{"compound": "cubic HfN", "space_group": "Fm-3m, #225", "system": "Ar at a vacancy trap on the Hf sublattice, Ar next to 6 N and 12 Hf", "method": "PBEsol on rescaled r2SCAN geometries", "remark": "not checked against measurements; the small cell strains the interstitial, raising its energy", "Eb of interstitial Ar to the vacancy (no ZPE, Eb > 0 for attraction) [eV]": 8.06, "Ar–vacancy binding energy (relative to interstitial Ar, positive for attraction, with r2SCAN ZPE correction) [eV]": 8.07}
{"compound": "RuO2", "space_group": "P42/mnm", "system": "Ar trapped at a vacancy of O, Ar next to 3 Ru and 9 O", "method": "RPBE on rescaled r2SCAN geometries", "remark": "not checked against measurements; run without spin, though r2SCAN would give the crystal moments; the small cell strains the interstitial, raising its energy", "Eb of interstitial Ar to the vacancy (no ZPE, Eb > 0 for attraction) [eV]": 4.65, "Ar–vacancy binding energy (relative to interstitial Ar, positive for attraction, with r2SCAN ZPE correction) [eV]": 4.65}